Simulation summary

(213) Ir3Ni surface in I4/mmm, #139 by DFT-r2SCAN => vacuum work function 5.09 eV
(110) PtMo5Ge2 surface in I4/mcm, #140 by DFT-r2SCAN => vacuum work function 4.55 eV
manganese monoboride (MnB) in Cmcm, #63, (010) surface plane by DFT-r2SCAN => vacuum work function 3.66 eV
hafnium diantimonide (HfSb2) in C2/m, #12, (001) surface plane by DFT-r2SCAN => vacuum work function 4.85 eV
(211) A15 niobium-germanium surface in Pm-3n, #223 by DFT-r2SCAN => vacuum work function 3.80 eV
HfNTe in R-3m, (0001) surface by DFT-r2SCAN => vacuum work function 5.26 eV
(114) Ni4Tb3P4 surface in Immm, #71, spin-paired calculation by DFT-r2SCAN => vacuum work function 3.66 eV
IrSiP in Pmn21, (110) surface by DFT-r2SCAN => vacuum work function 5.07 eV
(101) GaZnRu2Sc4 surface in P4/mmm, #123 by DFT-r2SCAN => vacuum work function 3.47 eV
(112) B33 AlZr surface by DFT-r2SCAN => vacuum work function 3.91 eV
(0001) Rh3Ge2 surface in P-3m1, #164 by DFT-r2SCAN => vacuum work function 4.69 eV
(001) Nb7Ba2O8S2 surface in I4/mmm, #139 by DFT-r2SCAN => vacuum work function 3.72 eV
(100) A15 SnZr3 surface by DFT-r2SCAN => vacuum work function 3.59 eV
Pa2N3Te in P4/nmm, (001) surface by DFT-r2SCAN => vacuum work function 6.02 eV
(11-24) ScBC surface in P63/mmc, #194 by DFT-r2SCAN => vacuum work function 3.15 eV
(411) AlPt8 surface in I4/mmm, #139 by DFT-r2SCAN => vacuum work function 5.38 eV